Simulation summary

| Compound | Symmetry | System | Functional | Remark | Electron work function [eV] |
|---|---|---|---|---|---|
| BiInAu(10-10) | P63mc | film thickness 7.8 Å | HSE12s | doubtful | 4.12 |
| AlCo3Si5(110) | C2/c | film thickness 9.7 Å | PBEsol | - | 4.75 |
| WZnAl2 | I-4m2 | (100) surface, 3.7 Å film | SCAN+rVV10 | - | 4.11 |
| CuTa | - | slab model of the (101) surface, film thickness ~10 Å, {221}-oriented with respect to the parent cubic axes, Al in place of the outermost Cu | HSE06 | - | 4.73 |
| GaPtBa(100) | P4/nmm | film thickness 9.3 Å | r2SCAN | - | 2.76 |
| Ni3La2Si2(001) | C2/m | film thickness 11.9 Å | r2SCAN | - | 3.67 |
| Al2Pt4LaMg(11-20) | R-3m | film thickness 10.7 Å | HSE06 | - | 4.14 |
| NbTi(001) | P4/nmm | film thickness 12.8 Å | r2SCAN | - | 3.34 |
| Ru3Cr(001) | Pmmn | film thickness 9.2 Å | r2SCAN | - | 4.64 |
| NbTi2Mg(110) | P4/mmm | film thickness 7.0 Å | optB88-vdW | - | 4.35 |
| NiSn4 | P4/nbm | (100) surface, 9.4 Å film | r2SCAN | - | 4.45 |
| CuYbSb2(100) | P4/nmm | film thickness 12.9 Å | PBEsol | - | 4.01 |